Calculated properties

SrCuZn2Sn in Imm2 / HSE06 / calculated band gap: 0.0 eV
TiTaGe2 in #47 / r2SCAN / density of states within about 0.2 eV of the Fermi level: 0.678 states/eV per atom / mean Fermi velocity: 4.120 10⁵ m/s
CaY2O4 in Fd-3m / r2SCAN+D3(BJ) / formation energy: -3.7 eV/atom
Zr3FeO in #221, using the Zr3TiO cell parameters / r2SCAN (remark: without LO-TO splitting) / highest zone-center phonon: 489 cm-1
TaNiCoCu3 in #160 / r2SCAN+rVV10 / volume: 12 Å³/atom
8H-ZnS in P63mc, at 6 GPa / r2SCAN / lowest optical phonon at the zone centre (negative if imaginary): 32.63 cm⁻¹ / mean lattice thermal conductivity at 300 K: 30.23 W/(m K) / lattice thermal conductivity across the c axis at 300 K: 31.96 W/(m K) / lattice thermal conductivity along the c axis at 300 K: 26.77 W/(m K) / mean lattice thermal conductivity at 300 K with a single isotope of each element: 35.02 W/(m K) [experiment: ZnS (phase not stated) at ambient pressure: thermal conductivity 27 W/(m K) (polycrystal, CVD, multispectral grade), thermal conductivity 0.27 W/(cm K) (300 K, pulse method); ZnS (wurtzite, P63mc) at ambient pressure: thermal conductivity 27 W/(m K) (in the basal plane)]
TaNbPd2 in #123 / TPSS / volume: 16 Å³/atom
Ag7Sn in #225, (111) biaxial strain, ε = +0.5% / SevenNet-0 (machine-learned potential) / energy relative to the unstrained cell: 0.232 meV/atom / mean in-plane stress, positive in tension: 0.394 GPa
Zr2TiSnS6Se2 in #8 / r2SCAN+D3(BJ) (remark: doubtful: the cell and its end members may not have kept one structure) / energy of mixing from ZrTiS3Se and ZrSnS3Se in the P3m1 structure: 25.60 meV/atom
CuAu-ordered CuInS2 in P-4m2, -1.5% biaxial strain in the (110) plane / SevenNet-l3i5+D3(BJ) (machine-learned potential) / energy relative to the unstrained cell: 1.716 meV/atom / mean in-plane stress, positive in tension: -0.895 GPa
K2AsOF5 in I4mm / HSE06 / calculated band gap: 5.6 eV
Ga2TaAsO8 in #65 / PBEsol / hole mass (harmonic mean over directions): 1.710 m_e / shear modulus (Hill average): 106.8 GPa / Young's modulus (Hill average): 273.4 GPa / Poisson's ratio (Hill average): 0.279 / longitudinal speed of sound in a polycrystal: 7.028 km/s